compound  symmetry  experiment  method  enthalpy of formation [eV/atom]
Cd8Te7Se  F-43m  -  r2SCAN+rVV10  -0.54
B3 BeS  -  formation enthalpy -233.9 kJ/mol (298 K)  r2SCAN  -1.23